Formula & Symmetry & Theory & Formation energy per atom [eV per atom] \\
\hline
Ag$_2$SiS$_3$ & Cmc2$_1$ & DFT-r2SCAN & -0.46 \\